Relaxed structures from a DFT study of a free-standing (010) film of 6 cation layers cut from polar orthorhombic (Pca21) ZrO2; polar axis c, 2×1 cell, bare, doped with 2 La for Zr and 1 O vacancy per 54 Å² cell

They can include metastable forms, forms that only their symmetry keeps from distorting, and reference structures, such as a clean host or a free molecule. Many lattices were held, and may come from another functional. Learned potentials proposed many of the starting structures, and made any amorphous part.

A film (2 La, 47 O and 22 Zr atoms), relaxed in r2SCAN+rVV10:
71
Lattice="10.1693 0 0 0 5.2732 0 0 0 29.1" pbc="T T F"
O 7.19 4.488 7.018
O 10.053 4.429 7.055
O 4.938 1.452 7.209
O 2.109 1.524 7.356
Zr 8.537 3.522 8.023
Zr 1.117 0.086 8.257
Zr 6.185 0.365 8.269
Zr 3.648 2.29 8.421
O 7.365 1.996 8.885
O 2.423 3.949 9.149
O 5.022 3.943 9.159
O 10.067 1.182 9.526
O 10.012 3.801 9.526
O 7.595 4.606 9.591
O 2.467 1.204 9.844
O 4.982 1.331 9.853
Zr 1.132 2.655 10.611
Zr 6.355 2.912 10.598
Zr 3.717 5.011 10.663
Zr 9.145 5.188 10.904
O 3.006 3.245 11.612
O 8.14 3.275 11.675
O 5.516 4.518 11.668
O 0.573 4.305 11.855
O 0.297 1.606 12.185
O 3.079 0.617 12.428
O 8.012 0.679 12.381
O 5.63 1.944 12.377
Zr 3.791 2.443 13.32
Zr 6.239 0.162 13.356
Zr 8.812 2.437 13.386
Zr 1.279 0.1 13.455
O 5.016 3.852 14.335
O 10.132 3.75 14.435
O 2.491 3.989 14.401
O 7.574 4.023 14.37
O 10.15 1.172 14.745
O 2.493 1.395 14.718
O 5.02 1.217 14.765
O 7.583 1.402 14.771
Zr 6.259 2.789 15.703
Zr 8.884 5.06 15.692
Zr 3.719 5.067 15.761
Zr 1.294 2.73 15.853
O 3.14 3.266 16.736
O 5.522 4.575 16.672
O 0.515 4.547 16.771
O 7.983 3.507 16.894
O 2.879 0.733 17.38
O 8.256 0.807 17.353
O 5.664 2.005 17.485
O 0.482 1.986 17.585
Zr 6.545 5.258 18.247
Zr 1.111 0.162 18.521
Zr 3.842 2.228 18.484
Zr 8.76 2.486 18.523
O 2.455 3.889 19.23
O 4.922 0.501 19.319
O 7.278 3.815 19.537
O 9.97 3.974 19.529
O 7.536 1.258 19.678
O 2.466 1.282 19.879
O 10.057 1.278 19.997
Zr 1.249 2.829 20.461
O 4.592 2.969 20.499
Zr 6.409 2.275 21
La 3.819 5.032 21.182
La 8.48 5.031 21.325
O 6.127 0.515 21.892
O 1.785 3.848 21.988
O 7.884 2.998 22.082

A film (2 La, 47 O and 22 Zr atoms), relaxed in r2SCAN+rVV10:
71
Lattice="10.1693 0 0 0 5.2732 0 0 0 29" pbc="T T F"
O 10.083 4.415 7.015
O 7.219 4.454 6.977
O 4.967 1.421 7.174
O 2.141 1.506 7.32
Zr 8.572 3.493 7.98
Zr 1.15 0.066 8.218
Zr 6.218 0.334 8.23
Zr 3.683 2.265 8.387
O 7.399 1.967 8.844
O 2.459 3.93 9.11
O 5.055 3.915 9.124
O 10.102 1.165 9.487
O 10.047 3.778 9.481
O 7.631 4.578 9.546
O 2.5 1.183 9.809
O 5.017 1.301 9.817
Zr 1.168 2.639 10.576
Zr 6.393 2.882 10.556
Zr 3.745 4.985 10.626
Zr 9.183 5.167 10.855
O 3.049 3.217 11.573
O 8.184 3.259 11.627
O 5.543 4.485 11.63
O 0.638 4.316 11.792
O 0.339 1.606 12.159
O 8.037 0.669 12.314
O 5.673 1.924 12.337
O 3.114 0.597 12.4
Zr 6.284 0.114 13.304
Zr 3.834 2.41 13.277
Zr 8.829 2.407 13.344
Zr 1.307 0.085 13.427
O 5.055 3.801 14.335
O 10.156 3.764 14.348
O 7.61 3.995 14.3
O 2.538 3.966 14.357
O 5.06 1.159 14.693
O 10.16 1.163 14.704
O 7.613 1.331 14.723
O 2.533 1.366 14.723
Zr 1.256 2.734 15.746
Zr 6.325 2.725 15.667
Zr 8.883 5.03 15.693
Zr 3.796 5.051 15.71
O 3.077 3.292 16.739
O 8.19 3.269 16.67
O 0.579 4.548 16.688
O 5.624 4.505 16.686
O 5.641 1.874 17.346
O 3.063 0.643 17.415
O 8.19 0.63 17.432
O 0.57 1.901 17.48
Zr 6.37 0.028 18.366
Zr 1.279 0.104 18.434
Zr 3.797 2.391 18.416
Zr 8.808 2.393 18.408
O 7.584 3.87 19.323
O 10.093 3.876 19.305
O 5.025 3.797 19.406
O 2.499 3.974 19.515
O 5.109 1.093 19.574
O 10.164 1.189 19.85
O 2.573 1.369 19.868
O 7.604 1.403 19.921
Zr 1.159 2.779 20.464
Zr 6.151 2.694 20.673
La 8.755 4.947 21.115
La 4.11 0 21.265
O 6.534 4.366 21.746
O 4.741 2.053 21.941
O 0.398 3.62 22.023

A film (2 La, 47 O and 22 Zr atoms), relaxed in r2SCAN+rVV10:
71
Lattice="10.1693 0 0 0 5.2732 0 0 0 29" pbc="T T F"
O 10.055 4.447 7.014
O 7.191 4.507 6.98
O 4.944 1.473 7.174
O 2.116 1.539 7.315
Zr 8.539 3.539 7.981
Zr 1.122 0.102 8.215
Zr 6.189 0.384 8.234
Zr 3.652 2.307 8.386
O 7.371 2.013 8.849
O 2.427 3.967 9.105
O 5.026 3.963 9.126
O 10.072 1.2 9.486
O 10.013 3.816 9.484
O 7.599 4.623 9.553
O 2.47 1.222 9.804
O 4.987 1.349 9.82
Zr 1.138 2.675 10.572
Zr 6.362 2.931 10.559
Zr 3.717 5.028 10.627
Zr 9.153 5.207 10.859
O 3.026 3.257 11.563
O 8.151 3.3 11.638
O 5.515 4.533 11.639
O 0.612 4.355 11.785
O 0.304 1.648 12.154
O 8.018 0.7 12.338
O 5.654 1.969 12.343
O 3.086 0.646 12.392
Zr 6.259 0.162 13.316
Zr 3.806 2.458 13.274
Zr 1.273 0.124 13.418
Zr 8.795 2.446 13.356
O 10.118 3.796 14.348
O 5.03 3.858 14.332
O 2.508 4.005 14.325
O 7.585 4.04 14.335
O 5.032 1.217 14.697
O 10.125 1.193 14.692
O 2.5 1.4 14.707
O 7.587 1.379 14.762
Zr 1.228 2.763 15.731
Zr 6.292 2.785 15.685
Zr 3.765 5.096 15.689
Zr 8.859 5.072 15.716
O 3.094 3.318 16.668
O 8.146 3.32 16.742
O 0.566 4.58 16.654
O 5.597 4.568 16.695
O 3.031 0.711 17.395
O 0.49 1.93 17.43
O 5.638 1.921 17.36
O 8.19 0.634 17.511
Zr 6.31 0.103 18.392
Zr 1.239 0.153 18.394
Zr 3.742 2.46 18.401
Zr 8.781 2.433 18.464
O 2.449 3.923 19.316
O 10.089 3.924 19.295
O 5.025 3.887 19.416
O 4.991 1.188 19.548
O 7.526 3.886 19.494
O 10.131 1.204 19.816
O 2.525 1.23 19.902
O 7.552 1.322 19.964
Zr 8.861 5.029 20.483
Zr 3.871 5.054 20.645
La 1.282 2.835 21.105
La 5.886 2.454 21.3
O 3.486 3.39 21.746
O 5.225 0.443 21.984
O 9.632 4.161 22.02

A film (2 La, 47 O and 22 Zr atoms), relaxed in r2SCAN+rVV10:
71
Lattice="10.1693 0 0 0 5.2732 0 0 0 29.5" pbc="T T F"
O 10.087 4.408 7.042
O 7.224 4.468 7.011
O 4.972 1.434 7.201
O 2.144 1.509 7.339
Zr 8.572 3.502 8.015
Zr 1.149 0.072 8.239
Zr 6.218 0.344 8.26
Zr 3.679 2.277 8.406
O 7.399 1.976 8.876
O 2.456 3.939 9.132
O 5.058 3.926 9.151
O 10.094 1.173 9.5
O 10.042 3.793 9.513
O 7.626 4.586 9.585
O 2.497 1.199 9.828
O 5.014 1.315 9.842
Zr 1.152 2.639 10.597
Zr 6.395 2.895 10.582
Zr 3.748 5.007 10.644
Zr 9.184 5.181 10.896
O 3.007 3.244 11.606
O 8.175 3.26 11.673
O 5.533 4.481 11.674
O 0.604 4.288 11.838
O 0.318 1.572 12.158
O 3.151 0.593 12.404
O 8.032 0.656 12.358
O 5.657 1.929 12.353
Zr 6.266 0.161 13.333
Zr 3.84 2.482 13.28
Zr 1.342 0.061 13.445
Zr 8.874 2.425 13.37
O 0.029 3.716 14.42
O 5.068 3.857 14.4
O 7.6 4.004 14.383
O 2.565 4.066 14.523
O 2.474 1.52 14.552
O 0.014 1.087 14.749
O 5.038 1.221 14.742
O 7.578 1.427 14.704
Zr 8.898 5.033 15.643
Zr 6.265 2.767 15.716
Zr 3.746 5.217 15.814
Zr 1.377 2.64 15.973
O 2.863 1.255 17.023
O 7.645 3.721 17.003
O 10.138 4.098 16.975
O 5.24 4.345 16.971
O 2.61 3.87 17.093
O 8.252 0.983 17.185
O 5.686 1.668 17.396
O 0.446 1.75 17.553
Zr 6.743 0.076 18.221
Zr 8.961 2.68 18.279
La 4.026 2.772 18.586
La 1.324 5.197 18.621
O 7.572 1.683 19.531
O 8.072 4.264 19.513
O 0.192 3.346 19.834
O 5.447 4.502 19.808
O 2.803 1.24 19.852
O 2.812 3.872 20.577
Zr 6.667 3.075 20.696
O 0.2 0.86 20.802
O 5.173 1.812 20.979
Zr 3.865 0.27 21.197
Zr 9.405 4.485 21.299
Zr 1.544 2.362 21.36
O 7.653 3.875 22.152
O 2.73 1.167 22.477
O 0.451 3.532 22.489

A film (2 La, 47 O and 22 Zr atoms), relaxed in r2SCAN+rVV10:
71
Lattice="10.1693 0 0 0 5.2732 0 0 0 29.5" pbc="T T F"
O 7.29 4.413 7.009
O 10.157 4.351 7.041
O 5.057 1.405 7.183
O 2.227 1.458 7.308
Zr 8.639 3.458 8.022
Zr 1.215 0.042 8.222
Zr 6.288 0.305 8.254
Zr 3.751 2.239 8.38
O 7.463 1.936 8.898
O 2.521 3.907 9.127
O 5.122 3.883 9.153
O 10.154 1.16 9.453
O 10.109 3.78 9.526
O 7.692 4.55 9.571
O 2.553 1.176 9.807
O 5.063 1.269 9.811
Zr 1.22 2.614 10.581
Zr 6.444 2.859 10.586
Zr 3.801 4.985 10.639
Zr 9.237 5.185 10.882
O 3.015 3.249 11.636
O 5.55 4.45 11.682
O 8.136 3.376 11.759
O 0.545 4.188 11.914
O 0.363 1.508 12.093
O 8.042 0.776 12.228
O 5.665 1.884 12.296
O 3.143 0.59 12.377
Zr 6.419 0.103 13.289
Zr 3.922 2.442 13.267
Zr 9.003 2.478 13.341
Zr 1.39 0.004 13.433
O 5.211 3.773 14.397
O 0.166 3.64 14.48
O 7.758 4.13 14.519
O 0.017 1.003 14.613
O 5.118 1.107 14.618
O 2.538 1.495 14.594
O 7.666 1.534 14.608
O 2.666 4.058 14.554
Zr 6.428 2.719 15.71
Zr 3.834 5.236 15.729
Zr 1.307 2.617 15.938
Zr 8.987 5.159 15.898
O 0.001 4.006 17.042
O 5.009 4.103 16.981
O 2.868 1.147 17.087
O 5.371 1.497 17.105
O 7.772 0.934 17.16
O 0.204 1.39 17.153
O 2.57 3.68 17.242
O 7.487 3.718 17.192
Zr 4.024 2.543 18.242
Zr 6.281 5.221 18.224
La 1.468 0.021 18.608
La 8.929 2.475 18.58
O 5.499 3.535 19.424
O 4.88 0.962 19.531
O 2.584 1.972 19.78
O 7.51 0.758 19.881
O 10.122 4.037 19.866
O 10.147 1.403 20.584
Zr 6.303 2.196 20.731
O 2.593 4.423 20.785
O 7.76 3.468 21.101
Zr 9.09 5.012 21.228
Zr 3.535 0.813 21.274
Zr 1.23 2.924 21.352
O 5.258 1.429 22.162
O 2.321 1.754 22.471
O 0.085 4.123 22.491

A film (2 La, 47 O and 22 Zr atoms), relaxed in r2SCAN+rVV10:
71
Lattice="10.1693 0 0 0 5.2732 0 0 0 29.4" pbc="T T F"
O 0.07 4.315 7.04
O 7.379 4.369 6.999
O 5.125 1.342 7.178
O 2.294 1.416 7.317
Zr 8.726 3.41 8.011
Zr 6.367 0.25 8.241
Zr 1.299 5.263 8.232
Zr 3.829 2.188 8.382
O 7.551 1.881 8.866
O 5.207 3.833 9.126
O 2.606 3.856 9.117
O 0.075 1.085 9.5
O 0.023 3.702 9.519
O 7.778 4.493 9.577
O 2.642 1.12 9.808
O 5.156 1.22 9.812
Zr 1.303 2.554 10.603
Zr 6.545 2.8 10.559
Zr 3.886 4.921 10.622
Zr 9.34 5.095 10.895
O 3.151 3.158 11.589
O 5.661 4.377 11.648
O 8.296 3.203 11.705
O 0.754 4.211 11.852
O 0.46 1.501 12.166
O 8.186 0.592 12.34
O 5.812 1.811 12.3
O 3.264 0.504 12.38
Zr 4.016 2.37 13.232
Zr 6.446 0.022 13.292
Zr 9.018 2.343 13.386
Zr 1.481 0.002 13.465
O 0.19 3.624 14.425
O 5.24 3.723 14.352
O 7.767 3.934 14.438
O 2.622 1.503 14.547
O 5.173 1.055 14.618
O 2.709 4.058 14.601
O 7.725 1.328 14.703
O 0.133 0.991 14.761
Zr 6.408 2.624 15.688
Zr 8.996 4.981 15.77
Zr 3.963 5.136 15.831
Zr 1.451 2.636 15.889
O 5.194 3.947 16.934
O 0.123 4.027 16.988
O 2.954 1.091 17.067
O 5.499 1.419 17.111
O 7.77 3.461 17.078
O 2.716 3.69 17.195
O 8.286 0.833 17.302
O 0.506 1.639 17.414
Zr 4.103 2.486 18.217
Zr 9.113 2.465 18.289
La 1.501 5.242 18.606
La 6.554 5.158 18.565
O 4.988 3.688 19.636
O 9.748 4.022 19.626
O 4.944 1.163 19.721
O 7.692 1.723 19.837
O 2.578 2.022 19.751
O 0.023 1.426 20.268
Zr 6.155 2.604 20.843
O 2.397 4.561 20.82
O 7.205 4.39 21.021
Zr 9.028 5.191 21.065
Zr 1.154 2.947 21.208
Zr 3.52 0.915 21.276
O 5.123 1.748 22.25
O 10.032 4.101 22.289
O 2.176 1.842 22.401

A film (2 La, 47 O and 22 Zr atoms), relaxed in r2SCAN+rVV10:
71
Lattice="10.1693 0 0 0 5.2732 0 0 0 29.4" pbc="T T F"
O 7.392 4.425 7.019
O 0.09 4.393 7.065
O 5.131 1.392 7.218
O 2.311 1.493 7.367
Zr 8.746 3.471 8.03
Zr 1.317 0.055 8.266
Zr 6.385 0.301 8.271
Zr 3.854 2.249 8.429
O 7.564 1.942 8.888
O 2.628 3.923 9.184
O 5.224 3.883 9.167
O 0.095 1.17 9.506
O 0.044 3.782 9.538
O 7.795 4.55 9.579
O 2.667 1.195 9.864
O 5.181 1.274 9.859
Zr 1.321 2.634 10.628
Zr 6.567 2.854 10.588
Zr 3.896 4.986 10.683
Zr 9.344 5.188 10.905
O 3.13 3.247 11.708
O 8.304 3.339 11.707
O 5.67 4.442 11.674
O 0.744 4.278 11.883
O 8.092 0.763 12.199
O 0.462 1.569 12.172
O 3.278 0.57 12.443
O 5.789 1.928 12.371
Zr 6.439 0.093 13.311
Zr 9.024 2.443 13.345
Zr 4.061 2.473 13.332
Zr 1.517 0.024 13.489
O 0.069 3.83 14.421
O 5.108 3.931 14.449
O 7.738 4.034 14.381
O 7.841 1.3 14.634
O 0.122 1.043 14.666
O 5.238 1.148 14.688
O 2.752 1.493 14.686
O 2.601 4.157 14.83
Zr 8.964 5.116 15.689
Zr 3.944 0.058 15.801
La 6.548 2.666 15.977
La 1.22 2.572 16.093
O 8.949 3.23 16.806
O 4.917 4.023 17.248
O 7.611 0.62 17.317
O 5.128 1.344 17.317
O 0.016 0.741 17.45
O 2.673 0.954 17.36
O 2.27 3.686 17.909
Zr 3.838 2.478 18.446
Zr 8.82 2.031 18.521
Zr 6.01 5.167 18.622
Zr 1.409 0.007 18.819
O 7.427 3.562 19.125
O 10.065 3.621 19.376
O 4.786 1.062 19.762
O 2.395 1.63 19.818
O 4.872 3.696 19.862
O 7.408 1.032 19.969
O 10 1.053 20.12
O 2.213 4.366 20.685
Zr 8.659 4.634 20.659
Zr 6.126 2.477 20.935
Zr 1.007 2.731 21.122
Zr 3.429 0.649 21.396
O 7.127 3.947 21.736
O 9.83 3.825 22.014
O 5.009 1.546 22.253
O 2.087 1.64 22.381

A film (2 La, 47 O and 22 Zr atoms), relaxed in r2SCAN+rVV10:
71
Lattice="10.1693 0 0 0 5.2732 0 0 0 29.3" pbc="T T F"
O 0.077 4.115 7.017
O 4.977 1.149 7.125
O 2.26 1.433 7.129
O 7.475 4.272 7.069
Zr 1.212 0.065 8.054
Zr 6.308 0.131 8.139
Zr 8.804 3.299 8.148
Zr 3.729 2.138 8.272
O 7.352 1.839 8.6
O 2.492 3.848 8.919
O 5.088 3.79 9.048
O 10.137 1.467 9.091
O 0.015 4.138 9.544
O 2.499 1.076 9.687
O 7.663 4.429 9.712
O 5.067 1.173 9.787
Zr 6.45 2.662 10.39
Zr 1.201 2.695 10.458
Zr 3.765 4.874 10.501
Zr 9.212 0.177 10.786
O 8.359 2.099 10.994
O 2.968 3.171 11.341
O 5.461 4.175 11.712
O 0.492 1.381 11.95
O 0.487 4.077 11.987
O 6.128 1.669 12.231
O 3.117 0.426 12.358
O 8.242 4.942 12.528
La 4.077 2.486 13.237
La 8.848 2.61 13.19
Zr 6.39 5.24 13.235
Zr 1.369 0.069 13.373
O 6.29 3.451 14.368
O 2.633 4.063 14.568
O 5.132 0.759 14.693
O 0.153 1.337 14.696
O 10.157 4.045 14.661
O 7.726 0.999 14.831
O 2.599 1.399 14.988
Zr 1.27 2.843 15.799
Zr 6.638 2.327 15.953
Zr 3.727 5.234 15.981
Zr 9.267 0.121 16.06
O 8.209 3.453 16.678
O 2.856 3.447 16.996
O 5.36 4.009 17.117
O 0.591 4.484 17.096
O 5.268 1.39 17.166
O 0.203 1.704 17.36
O 7.814 0.923 17.51
O 2.924 0.75 17.668
Zr 4.026 2.586 18.315
Zr 8.815 2.485 18.56
Zr 6.124 5.259 18.553
Zr 1.261 0.306 18.743
O 7.548 3.949 19.323
O 10.042 4.007 19.476
O 4.958 1.215 19.697
O 2.494 2.074 19.729
O 4.949 3.856 19.743
O 10.1 1.397 20.04
O 7.551 1.418 20.095
O 2.254 4.708 20.447
Zr 8.692 5.006 20.837
Zr 6.188 2.759 20.96
Zr 1.077 3.076 21.062
Zr 3.443 0.98 21.238
O 7.17 4.221 21.855
O 9.996 4.21 22.078
O 4.968 1.866 22.194
O 2.079 1.894 22.283

A film (2 La, 47 O and 22 Zr atoms), relaxed in r2SCAN+rVV10:
71
Lattice="10.1693 0 0 0 5.2732 0 0 0 29.1" pbc="T T F"
O 2.226 1.213 7.01
O 4.988 1.189 7.003
O 7.294 3.99 7.006
O 10.085 4.007 7.085
Zr 1.106 5.245 8.016
Zr 6.158 5.23 8.001
Zr 3.66 2.076 8.13
Zr 8.664 3.167 8.205
O 7.355 1.515 8.725
O 10.019 1.49 8.82
O 2.372 3.741 8.882
O 4.92 3.739 8.917
O 7.417 4.317 9.538
O 2.372 1.083 9.566
O 4.889 1.162 9.693
O 10.052 4.175 9.71
Zr 1.09 2.55 10.287
Zr 8.726 0.413 10.395
Zr 6.259 2.673 10.394
Zr 3.594 4.89 10.501
O 8.303 2.362 10.829
O 2.226 3.58 11.565
O 5.238 4.155 11.568
O 0.378 1.189 11.691
O 3.106 0.615 12.187
O 6.121 1.748 12.208
O 8.11 5.084 12.17
La 3.928 2.59 13.123
La 8.823 2.58 13.093
Zr 6.398 0.066 13.425
Zr 1.419 0.203 13.438
O 0.153 3.983 14.205
O 2.616 4.128 14.438
O 5.237 3.923 14.487
O 7.661 4.097 14.513
O 0.068 1.306 14.602
O 5.153 1.201 14.73
O 7.643 1.307 14.678
O 2.533 1.378 14.746
Zr 6.499 2.74 15.709
Zr 1.273 2.856 15.723
Zr 3.858 5.143 15.772
Zr 9.021 5.164 15.769
O 8.348 3.267 16.664
O 0.656 4.633 16.698
O 3.014 3.348 16.772
O 5.479 4.235 17.015
O 5.781 1.689 17.301
O 0.543 1.896 17.392
O 8.202 0.634 17.476
O 3.189 0.682 17.478
Zr 4.187 2.617 18.232
Zr 8.932 2.4 18.437
Zr 6.331 0.05 18.541
Zr 1.395 0.311 18.506
O 0.028 3.991 19.241
O 7.674 3.857 19.261
O 2.63 2.006 19.529
O 5.046 1.221 19.611
O 5.099 3.87 19.655
O 0.066 1.334 19.928
O 7.633 1.328 19.967
O 2.4 4.669 20.221
Zr 8.861 4.946 20.681
Zr 1.233 3.034 20.836
Zr 6.327 2.737 20.88
Zr 3.576 0.911 21.097
O 7.34 4.174 21.761
O 10.158 4.129 21.893
O 5.098 1.801 22.082
O 2.229 1.885 22.097

A film (2 La, 47 O and 22 Zr atoms), relaxed in r2SCAN+rVV10:
71
Lattice="10.1693 0 0 0 5.2732 0 0 0 29.3" pbc="T T F"
O 10.117 4.446 7.048
O 7.246 4.547 7.013
O 4.907 1.485 7.243
O 2.132 1.604 7.466
Zr 8.586 3.591 8.044
Zr 6.216 0.414 8.242
Zr 1.158 0.087 8.274
Zr 3.674 2.331 8.502
O 7.343 2.078 8.73
O 2.494 3.993 9.201
O 5.047 4.025 9.26
O 10.082 1.215 9.456
O 10.121 3.879 9.531
O 7.619 4.712 9.598
O 5.064 1.358 9.916
O 2.551 1.23 9.975
Zr 1.111 2.594 10.64
Zr 6.456 2.905 10.57
Zr 3.8 5.037 10.73
Zr 9.209 5.151 10.93
O 8.288 2.953 11.267
O 2.905 3.44 11.717
O 0.441 1.22 12.008
O 5.395 4.32 11.957
O 0.393 3.966 12.07
O 5.927 1.877 12.38
O 8.093 0.23 12.531
O 3.188 0.806 12.788
Zr 4.195 2.719 13.211
La 8.966 2.476 13.399
Zr 1.417 5.114 13.429
Zr 6.371 0.132 13.604
O 2.571 3.722 14.48
O 5.174 3.948 14.612
O 5.111 1.426 14.724
O 0.03 3.961 14.718
O 7.587 4.021 14.735
O 0.697 1.211 14.809
O 7.7 1.232 15.089
Zr 6.414 2.699 15.935
La 3.806 0.021 16.099
Zr 1.199 2.779 16.084
Zr 8.922 4.988 16.107
O 3.039 2.295 16.762
O 8.262 3.238 16.995
O 0.633 4.494 17.072
O 5.489 1.454 17.388
O 5.527 4.029 17.366
O 0.408 1.717 17.688
O 8.078 0.588 17.822
O 3.061 4.657 18.211
Zr 4.058 2.815 18.503
Zr 6.274 0.091 18.847
Zr 8.858 2.292 18.795
Zr 1.268 0.102 18.904
O 2.534 1.806 19.622
O 7.574 3.773 19.606
O 10.117 3.858 19.588
O 5.032 1.5 19.772
O 5.005 4.122 20.141
O 7.531 1.241 20.296
O 10.119 1.205 20.306
O 2.241 4.524 20.726
Zr 8.783 4.815 21.062
Zr 3.659 0.71 21.186
Zr 6.247 2.733 21.206
Zr 1.189 2.834 21.198
O 10.02 3.836 22.227
O 7.276 4.108 22.153
O 5.147 1.532 22.287
O 2.366 1.708 22.271

A film (2 La, 47 O and 22 Zr atoms), relaxed in r2SCAN+rVV10:
71
Lattice="10.1693 0 0 0 5.2732 0 0 0 29.1" pbc="T T F"
O 10.052 4.28 7.046
O 7.184 4.387 7.015
O 4.801 1.266 7.277
O 2.035 1.508 7.308
Zr 8.539 3.394 7.999
Zr 1.043 0.088 8.221
Zr 6.103 0.196 8.264
Zr 3.554 2.218 8.449
O 7.289 1.858 8.775
O 4.935 3.849 9.141
O 2.316 3.904 9.132
O 9.927 1.243 9.373
O 9.905 3.886 9.576
O 7.494 4.386 9.569
O 2.348 1.154 9.788
O 4.938 1.246 9.994
Zr 6.451 2.76 10.532
Zr 0.99 2.65 10.604
Zr 3.605 4.913 10.654
Zr 8.978 5.272 10.886
O 7.283 1.069 11.588
O 2.702 3.282 11.629
O 5.205 3.938 11.836
O 10.112 1.511 12.003
O 7.843 3.706 11.961
O 0.24 4.208 12.001
O 2.918 0.703 12.244
Zr 6.498 5.101 13.227
Zr 3.779 2.594 13.311
Zr 1.355 0.109 13.464
Zr 9.049 2.752 13.472
O 5.125 1.128 13.803
O 7.703 1.469 14.325
O 2.628 4.015 14.33
O 5.25 3.691 14.499
O 7.72 4.096 14.51
O 0.185 1.424 14.593
O 2.605 1.475 14.614
O 0.129 3.942 14.55
Zr 6.597 2.722 15.842
La 4.016 0.009 15.914
Zr 1.428 2.762 15.897
La 9.043 0.114 16.053
O 6.143 0.992 16.721
O 3.278 2.666 16.828
O 8.367 2.956 16.831
O 1.16 4.54 16.872
O 5.699 3.8 17.439
O 0.553 1.737 17.488
O 3.439 5.132 18.127
O 8.354 0.513 18.171
Zr 6.426 0.105 18.674
Zr 1.444 0.177 18.698
Zr 3.936 3.208 18.679
Zr 9.005 2.366 18.753
O 5.248 1.701 19.413
O 0.123 3.913 19.412
O 2.628 1.833 19.522
O 7.683 3.771 19.527
O 0.14 1.259 20.153
O 5.216 4.34 20.165
O 2.579 4.322 20.322
O 7.701 1.308 20.415
Zr 3.872 0.727 20.902
Zr 8.943 4.887 20.908
Zr 1.348 2.8 21.081
Zr 6.441 2.807 21.107
O 0.137 4.007 22.045
O 2.453 1.525 22.064
O 5.204 1.604 22.054
O 7.544 4.084 22.085
